Computed values

Crystal	System	Method	Remark	Isotropic ³¹P hyperfine coupling constant [MHz]	Axial hyperfine parameter b of phosphorus-31 (with A∥ = a + 2b) [MHz]
zinc-blende GaP	P vacancy neighboring a H interstitial, charge -1, spin 1/2, about Cs symmetry, nucleus: P with 4 Ga at 2.35 to 2.40 Å, 2.4 Å from the atom with the most spin	DD-PBE0 on HSE06 geometries	the isotropic part lacks core polarization	192	19.4
ZB InP	Cd replacing In neighboring Cd replacing In, charge -1, spin 1/2, about C2v symmetry, nucleus: P with 2 In at 2.52 Å and 2 Cd at 2.60 Å, with the most spin	DD-PBE0 on HSE06 geometries	probably depends on the cell's size; the isotropic part lacks core polarization	28.2	88.8